DFT (PBEsol) gives ordered Ge₂.₅Si₂.₅C₂ in R3m, rhombohedral (under an applied pressure of 2 GPa) a cell volume per atom of 14.7 Å³/atom.